DFT results

1. Ta4Sr4BaO15 (P3m1): GGA-PBEsol (remark: doubtful: the cell and its end members may not have kept one structure) excess enthalpy over a mechanical mixture of P-3m1 Ba5Ta4O15 and P-3m1 Sr5Ta4O15 -1.722 meV/atom